Computed values

formula & symmetry & method & remark & energy of mixing ΔE_mix (reference states: SrPb3 and BaPb3, both in space group Pm-3m) [meV per atom] \\
\hline
ordered Ba0.5Sr0.5Pb3 & #225 & LAK & doubtful: it includes the strain energy of another functional's geometry & 6.391 \\